Computed values

## substitutional Pt at the Ir site 2.3 Å below the Al/Ir-terminated IrAl(110) surface
r2SCAN+rVV10 on rescaled rev-vdW-DF2 geometries results
remark: the same calculation in rev-vdW-DF2 missed its lab check on pure metals
Pt-for-Ir substitution energy vs. solid platinum and iridium: -0.07 eV
segregation energy relative to the equivalent site 4.4 Å below the surface (negative if this site is favored): -0.37 eV

## electron-impact dissociative attachment of SnCl4(NH3) gas forming SnCl3(NH3) and Cl⁻
B2GP-PLYP-D3(BJ)//ωB97X-D3(BJ) results
remark: not checked against measurements
minimum energy thermochemically required for the reaction at 0 K: -0.16 eV

## N2 on (1×1)-H/Ru(0001), H at fcc sites, molecular adsorbate, areal density 0.99 nm⁻²
rev-vdW-DF2 results
remark: not checked against measurements
binding energy to the surface (negative if bound): -0.09 eV

## ruthenium aluminide (RuAl) (Pm-3m, #221), free-standing (100) slab, 1.04 nm thick,, 7 atomic planes, Al termination on each side, ordered O adsorption on the top surface at 5.6 atoms nm⁻²
RPBE on rescaled r2SCAN geometries results
DOS(EF) normalised by the number of atoms in the conductor: 0.535 states/(eV atom)

## gaseous NbCl5(NH3)
PBE0-D3(BJ) results
d_min(Nb-Cl), central atom to ligand: 2.262 Å
upper end of the range of central Nb to ligand Cl distances: 2.328 Å
Nb-N internuclear separation (center-ligand): 2.339 Å
IAO atomic charge at the Nb centre: 1.31 e
Bader charge of the central Nb atom: 2.50 e

## N + Cl system (two neutral atoms in free space), state: lowest found, energy reference: free atoms
scalar-relativistic ωB97M-V results
remark: not checked against measurements
interaction energy at a separation of 0.1 Å: 8948.8 eV
interaction energy at a separation of 0.125 Å: 6293.2 eV
interaction energy at a separation of 0.15 Å: 4661.1 eV
interaction energy at a separation of 0.2 Å: 2803.9 eV
interaction energy at a separation of 0.25 Å: 1793.3 eV
interaction energy at a separation of 0.3 Å: 1191.5 eV

## TiN(100) (clean surface), reaction Ru(dmbd)(CO)3 → Ru(dmbd)(CO)2* + CO* (Ru(dmbd)(CO)3 = tricarbonyl(2,3-dimethylbutadiene)ruthenium) at a full inhibitor layer of ethanol (bound by EtOH → C2H5O* + ½ H2; 6.7 per nm²), less one molecule per cell,, cell footprint 1.78 nm², gas pressure set to 10 Pa
transition-state theory on r2SCAN+rVV10 results
remark: not checked against measurements; with estimated vibrations
log kb (base 10, backward reaction, s⁻¹) at 250 °C: 5.2

## monoclinic β polymorph of Ga2O3 (C2/m) with Ga-site Sc doping (site fraction 8.33%, dopant density 3.2×10²¹/cm³), neutral dopant in a periodic supercell, site coordinated by 6 O, undoped r2SCAN lattice parameters, without SOC
TASK on r2SCAN geometries results
remark: not checked against measurements
mean energy of the Sc d level in the conduction band relative to the VBM: 6.64 eV
Sc d-band minimum in the conduction band (relative to EV): 6.34 eV
Sc d-level top in the CB (relative to VBM): 7.03 eV
occupancy of the Sc d level in the conduction band: 0.0 %
Sc character of the Sc d level in the conduction band: 80 %